DyLuS3 (space group R3)
functional: PBE-1/2
remark: 4f levels left out
E_g^dir − E_g (PBE-1/2): 0.31 eV